[DFT-r2SCAN] magnesium- and silicon-codoped wurtzite AlN, with 4.17% and 4.17% of cation sites occupied, respectively, zero stress, single Al44Mg2Si2N48 SQS, lowest-energy unconstrained switching path found, 48 f.u. reversed (remark: not checked against measurements): polarization reversal barrier = 88.6 meV per formula unit
[HSE06 on r2SCAN+rVV10 geometries] beryllium- and silicon-codoped wurtzite AlN, with 12.5% and 12.5% of cation sites occupied, respectively, zero stress, one Al36Be6Si6N48 SQS supercell, coherent switching path through the planar layered-hexagonal structure (remark: not checked against measurements): polarization reversal barrier = 266.1 meV per formula unit